DFT results

SbNbC2, nanosheet
functional: DFT-PBEsol
electron effective mass: 0.27 electron masses

PbSnI4 (R-3m)
functional: DFT (LDA)
electron effective mass: 0.30 electron masses